formula	space group	theory	volume [Å³ per atom]
CdHgSe4Sn2	P2/m	r2SCAN	25.6